Simulation summary

compound	symmetry	case	theory	remark	ΔE_f [eV]
intermetallic PuAl₂	Fd3̄m	neutral Pu vacancy, Pu-rich limit, 24-atom supercell	AM05	doubtful: it includes the strain energy of another functional's geometry	3.03
MgLaPd2Zn	I-4m2	neutral Mg vacancy, 25-atom cell, from the pure elements	r2SCAN+SOC	doubtful: it includes the strain energy of another functional's geometry	1.50
PtSbAs	P2₁3	neutral As-on-Pt antisite defect, 48-atom host supercell, chemical potentials taken from the elemental phases	r2SCAN+SOC	doubtful: it includes the strain energy of another functional's geometry	2.89
Sc5Co2Ag	Fmmm	neutral Ag vacancy, 32-atom cell, from the pure elements	HSE06	doubtful: it includes the strain energy of another functional's geometry	1.13